Simulation summary

| compound | system | theory | remark | result |
|---|---|---|---|---|
| a-InGaZnO₄ | O atom (neighbours Ga at 1.82 Å (which has 4 O), Zn at 1.95 Å (4 O), Zn at 1.98 Å (4 O), In at 2.48 Å (5 O)), pristine structure from quench run 4, 1 eV line broadening, absolute energy scale set by the measured peak of ZnO | r²SCAN with half a core hole | not checked against measurements; a learned potential made the glass | peak absorption cross section at the oxygen K edge (1st peak out of 4) 1.10 Mb; absolute height of the 2nd of 4 peaks in the oxygen K-edge absorption spectrum 1.02 Mb; peak absorption cross section σ_peak at the oxygen K edge (3rd peak out of 4) 0.84 Mb; σ_peak (O K-edge, peak 4 of 4) 0.73 Mb |
| gaseous AlMe2Cl(C2H4) | - | PBE0-D3(BJ) | - | r_min(Al–C), centre to ligand 1.954 Å; longest Al–C coordination distance at the Al center 2.590 Å; Al-Cl bond distance, center to ligand 2.144 Å; IAO charge on the central Al 1.06 e; atoms-in-molecules (AIM) charge of the central Al atom 2.33 e |